rev-vdW-DF2 predicts that solid Sn2(OiPr)2Cl2 (molecular crystal, space group P21/c, 2 formula units per primitive cell) (remark: this method missed its lab check on differences between like compounds; melting and decomposition are ignored; this method overstates metal-organics' vapor pressures, on average over tenfold; the molecule's bonding changes as it leaves the crystal; this functional's sublimation energies depend on the pseudopotentials) has a log₁₀(P<sub>sat</sub>/Pa) at 125 °C of 0.3.

r²SCAN+rVV10//rev-vdW-DF2 predicts that solid Cu(C11H19O2)(C8H18Si2) (C11H19O2 has SMILES CC(C)CC(=O)C=C([O-])C(C)(C)C, C8H18Si2 has SMILES C[Si](C)(C)C#C[Si](C)(C)C) (molecular crystal, space group P21/c, 4 formula units per primitive cell) (remark: the same calculation in rev-vdW-DF2 missed its lab check on differences between like compounds; melting and decomposition are ignored; a very soft mode may overstate the entropy and pressure) has a log₁₀(P<sub>sat</sub>/Pa) at 75 °C of -0.9 and a log₁₀(P<sub>sat</sub>/Pa) at 125 °C of 1.8.

PBE0-D4//rev-vdW-DF2 gives solid Er2(OtBu)2(C5H5)4 (molecular crystal, space group P21/c, 2 formula units per primitive cell) (remark: the same calculation in rev-vdW-DF2 missed its lab check on differences between like compounds; melting and decomposition are ignored; this method overstates metal-organics' vapor pressures, on average over tenfold; a very soft mode may overstate the entropy and pressure) a log₁₀(P<sub>sat</sub>/Pa) at 25 °C of -7.3, a log₁₀(P<sub>sat</sub>/Pa) at 225 °C of 2.8, a log₁₀(P<sub>sat</sub>/Pa) at 275 °C of 4.2, a log₁₀(P<sub>sat</sub>/Pa) at 325 °C of 5.3 and a sublimation point at 1 Torr of 478 K.

r²SCAN-D4//rev-vdW-DF2 predicts that solid Fe2(C4H14NSi2)4 (C4H14NSi2 has SMILES C[SiH](C)[N-][SiH](C)C) (molecular crystal, SG P-1, 1 f.u./primitive cell) (remark: the same calculation in rev-vdW-DF2 missed its lab check on differences between like compounds; melting and decomposition are ignored; this method overstates metal-organics' vapor pressures, on average over tenfold; the crystal's bond lengths may be wrong, to judge by measurements) has a log₁₀(P<sub>sat</sub>/Pa) at 25 °C of -5.5, a log₁₀(P<sub>sat</sub>/Pa) at 150 °C of 1.9, a log₁₀(P<sub>sat</sub>/Pa) at 200 °C of 3.8, a log₁₀(P<sub>sat</sub>/Pa) at 250 °C of 5.3 and a sublimation point at 1 Torr of 428 K.

r²SCAN+rVV10//rev-vdW-DF2 gives solid Tl(diglyme)(hfac) (molecular crystal, space group Pnma, Z = 4) (remark: the same calculation in rev-vdW-DF2 missed its lab check on differences between like compounds; melting and decomposition are ignored; a very soft mode may overstate the entropy and pressure) a log₁₀(P<sub>sat</sub>/Pa) at 25 °C of -6.2, a log₁₀(P<sub>sat</sub>/Pa) at 75 °C of -2.8, a log₁₀(P<sub>sat</sub>/Pa) at 125 °C of -0.3, a log₁₀(P<sub>sat</sub>/Pa) at 175 °C of 1.6 and a sublimation point at 1 Torr of 462 K.

rev-vdW-DF2 predicts that solid Fe(C8H14NO)2 (C8H14NO has SMILES CC([O-])=CC(C)=NC(C)C) (molecular crystal, space group Iba2, 4 formula units per primitive cell) (remark: this method missed its lab check on differences between like compounds; melting and decomposition are ignored; this method overstates metal-organics' vapor pressures, on average over tenfold; this functional's sublimation energies depend on the pseudopotentials) has a log₁₀(P<sub>sat</sub>/Pa) at 25 °C of -5.3, a log₁₀(P<sub>sat</sub>/Pa) at 125 °C of 0.6, a log₁₀(P<sub>sat</sub>/Pa) at 175 °C of 2.5, a log₁₀(P<sub>sat</sub>/Pa) at 225 °C of 4.0 and a sublimation point at 1 Torr of 438 K.

rev-vdW-DF2 gives solid V(NMe2)4 (molecular crystal, sp. gr. P-1, Z(primitive) = 4) (remark: this method missed its lab check on differences between like compounds; melting and decomposition are ignored; this method overstates metal-organics' vapor pressures, on average over tenfold; this functional's sublimation energies depend on the pseudopotentials) a log₁₀(P<sub>sat</sub>/Pa) at -25 °C of -1.2, a log₁₀(P<sub>sat</sub>/Pa) at 25 °C of 1.7 and a log₁₀(P<sub>sat</sub>/Pa) at 75 °C of 3.8.

r²SCAN+rVV10//rev-vdW-DF2 predicts that solid Ru(C17H29)(CO)2H (C17H29 has SMILES CC(C)c1c[c-](C(C)C)c(C(C)C)c1C(C)C) (molecular solid, space group C2/c, 4 f.u. per primitive cell, ordered approximation to the disordered crystal) (remark: the same calculation in rev-vdW-DF2 missed its lab check on differences between like compounds; melting and decomposition are ignored) has a log₁₀(P<sub>sat</sub>/Pa) at 25 °C of -3.5, a log₁₀(P<sub>sat</sub>/Pa) at 75 °C of -0.5, a log₁₀(P<sub>sat</sub>/Pa) at 125 °C of 1.7, a log₁₀(P<sub>sat</sub>/Pa) at 175 °C of 3.4 and a sublimation point at 1 Torr of 409 K.

rev-vdW-DF2 predicts that solid Ru(C11H17)(C7H5F6) (C11H17 has SMILES CCc1c(C)c(C)[c-](C)c1C, C7H5F6 has SMILES C=C(C=C([CH2-])C(F)(F)F)C(F)(F)F) (molecular crystal, P21, Z = 2 (primitive cell)) (remark: this method missed its lab check on differences between like compounds; melting and decomposition are ignored; this method overstates metal-organics' vapor pressures, on average over tenfold; this functional's sublimation energies depend on the pseudopotentials) has a log₁₀(P<sub>sat</sub>/Pa) at 25 °C of -2.9, a log₁₀(P<sub>sat</sub>/Pa) at 75 °C of -0.2, a log₁₀(P<sub>sat</sub>/Pa) at 125 °C of 1.8, a log₁₀(P<sub>sat</sub>/Pa) at 175 °C of 3.3 and a sublimation point at 1 Torr of 409 K.

PBE0-D4//rev-vdW-DF2 gives solid W(C9H14N2)(CO)5 (C9H14N2 has SMILES C=CCN1[C-]=[N+](CC=C)CC1) (molecular crystal, sp. gr. P21/c, Z(primitive) = 4) (remark: the same calculation in rev-vdW-DF2 missed its lab check on differences between like compounds; melting and decomposition are ignored; this method overstates metal-organics' vapor pressures, on average over tenfold) a log₁₀(P<sub>sat</sub>/Pa) at 25 °C of -1.6, a log₁₀(P<sub>sat</sub>/Pa) at 75 °C of 1.4, a log₁₀(P<sub>sat</sub>/Pa) at 125 °C of 3.5, a log₁₀(P<sub>sat</sub>/Pa) at 175 °C of 5.2 and a sublimation point at 1 Torr of 364 K.

PBE0-D4//rev-vdW-DF2 predicts that solid Ir(C5Me5)(cod) (hypothetical P21/c molecular crystal with 4 formula units in the primitive cell, packing taken from the Co analog) (remark: the same calculation in rev-vdW-DF2 missed its lab check on differences between like compounds; melting and decomposition are ignored; this method overstates metal-organics' vapor pressures, on average over tenfold) has a log₁₀(P<sub>sat</sub>/Pa) at 25 °C of 0.2, a log₁₀(P<sub>sat</sub>/Pa) at 75 °C of 2.5, a log₁₀(P<sub>sat</sub>/Pa) at 125 °C of 4.2, a log₁₀(P<sub>sat</sub>/Pa) at 175 °C of 5.6 and a sublimation point at 1 Torr of 339 K.

rev-vdW-DF2 gives solid Ru(C5H4Me)2 (hypothetical P21/c molecular crystal with 4 formula units in the primitive cell, packing taken from the Fe analog) (remark: this method missed its lab check on differences between like compounds; melting and decomposition are ignored; this method overstates metal-organics' vapor pressures, on average over tenfold; this functional's sublimation energies depend on the pseudopotentials) a log₁₀(P<sub>sat</sub>/Pa) at 25 °C of -0.1.